the reaction NH3* → NH2* + H* on Rh(211) precovered with 1.7 (MeCp) per nm², 1.78 nm² cell; harmonic transition-state theory on optB88-vdW//rev-vdW-DF2 (remark: the same calculation in rev-vdW-DF2 missed its lab check on clean surfaces' barriers; the layer has a lower arrangement that the search missed); log10 of the rate constant of the forward reaction in s⁻¹ at 200 °C 3.0; log10 of the rate constant of the forward reaction in s⁻¹ at 300 °C 4.5; log10 of the rate constant of the forward reaction in s⁻¹ at 400 °C 5.6; log10(k$_{rev}$/s⁻¹) at 300 °C, per site at unit coverages -0.2
the reaction CHCF2* → CCF2* + H* on Ir(100); harmonic transition-state theory on RPBE//rev-vdW-DF2 (remark: the saddle has no imaginary mode on a rigid slab); log10 of the rate constant of the forward reaction in s⁻¹ at 200 °C 6.7; log10 of the rate constant of the forward reaction in s⁻¹ at 300 °C 7.9; log10 of the rate constant of the forward reaction in s⁻¹ at 400 °C 8.7; log10(k$_{rev}$/s⁻¹) at 300 °C, per site at unit coverages 3.9
ethyl-to-ethylidene step CpRu(CO)2Et* → CpRu(CO)2(CHCH3)* + H* on Ru(10$\bar{1}$5) with a precoverage of 4.1 C$_{2}$H$_{5}$ per square nanometre, 1.69 nm² cell; harmonic transition-state theory on rev-vdW-DF2 (remark: this method missed its lab check on clean surfaces' barriers; may be too fast, as any rise to the separated fragments isn't counted); log10 of the rate constant of the forward reaction in s⁻¹ at 200 °C 13.0; log10 of the rate constant of the forward reaction in s⁻¹ at 300 °C 13.1; log10 of the rate constant of the forward reaction in s⁻¹ at 400 °C 13.1